First-principles data

When (1,3-cyclohexadiene)(methylcyclopentadienyl)iridium adsorbed on a full inhibitor layer of (dimethylamino)trimethylsilane (bound by SiMe3(NMe2) + H* → SiC3H9* + C2H7N; 2.8 per nm²), less one molecule per cell, on amorphous SiO$_{2}$ with 4.1 OH/nm² (A = 1.45 nm² per cell) is calculated with rev-vdW-DF2//r2SCAN+rVV10 (remark: not checked against measurements; one patch of a glass that a learned potential made; the slab has a lower form), the energy change on adsorption of the intact molecule (negative if bound) is -0.63 eV.
When MoF6 adsorbed on clean NiAl(110) (A = 0.92 nm² per cell) is calculated with rev-vdW-DF2//r2SCAN+rVV10 (remark: not checked against measurements; the adsorbed molecule has a nearly broken bond), the energy change on adsorption of the intact molecule (negative if bound) is -2.56 eV.
We ran optB88-vdW//r2SCAN+rVV10 on RuO4 adsorbed on Si(110) surface with each topmost Si atom capped by one hydrogen atom (A = 1.25 nm² per cell) (remark: not checked against measurements; a lower, reacted state exists; an electron probably moves on adsorption) and found that its energy change on adsorption of the intact molecule (negative if bound) is -0.41 eV.
When the reaction MoCl5 → MoCl5* (in which the surface's Si-Ge bond parts) on Si0.5Ge0.5(100)-(2×1), with one H on each dimer atom (1.22 nm² cell) is calculated with rev-vdW-DF2//r2SCAN+rVV10 (remark: not checked against measurements; one random arrangement of the alloy; other bonds change too), the reaction energy to the adsorbed products, relative to the separated reactants is -0.22 eV.